DFT results

Crystal	Symmetry	System	Method	Remark	Result
IrSi₄Ti₃	Pm	ε_biax = +0.8% in the (001) plane	DFT (PBEsol)	-	density of states within about 0.2 eV of the Fermi level 0.553 states/eV per atom; energy relative to the unstrained cell 1.269 meV/atom; mean in-plane stress, positive in tension 1.955 GPa
potarite (HgPd)	P4/mmm	-	PBEsol+SOC	-	density of states within about 0.2 eV of the Fermi level 0.261 states/eV per atom; mean Fermi velocity 9.983 10⁵ m/s
Sc2AlBi3	P-6m2	on the lattice of Sc2AlSb3	PW91	-	density of states within about 0.2 eV of the Fermi level 0.313 states/eV per atom
V2CO	P4/mmm	-	DFT (PBE)	not the ground state	density of states within about 0.2 eV of the Fermi level 0.818 states/eV per atom; mean Fermi velocity 3.126 10⁵ m/s; spin polarisation near the Fermi level 13.04 %; largest spin moment on one atom 1.039 μB